Within PET-OMat-S (machine-learned potential), Cr2WMoN4 in P3m1 (-3.6% biaxial strain in the (0001) plane) is found to have a volume of 8.8 Å³/atom. Within GGA-PBEsol, VNb$_3$TaN$_5$ in R3m, #160 (at a pressure of 4 GPa) is found to have a lattice constant a of 3.047 Å, a lattice constant c of 37.23 Å, a density of 9.661 g/cm³ and a mean distance to the nearest neighbour of 2.136 Å. Ta$_6$Ti in R-3, #148 (+0.75% (0001) biaxial strain) was studied in GGA-PBEsol (remark: doubtful), where its energy relative to the unstrained cell equals 1.268 meV/atom. ordered Ge$_{1.5}$Si$_{1.5}$N$_4$ in P-6, #174 was studied in GGA-PBEsol, where its energy of formation equals -0.72 eV/atom.